Computed values

1. Cu (copper) (Fm-3m), cleavage fracture on a (111) plane decorated with Cd_Cu substitutional defects, 1 Cd per 4 primitive in-plane unit cells (planar density 4.52 × 10¹⁴ cm⁻²), electrically neutral cell, fracture plane between layers initially 2.06 Å apart: r2SCAN (remark: not checked against measurements) change in the work of rigid separation from the pure host value, per cadmium atom -0.66 eV, maximum traction under rigid separation 18.9 GPa, relative shift of the maximum traction from the pure-crystal value -15.0 %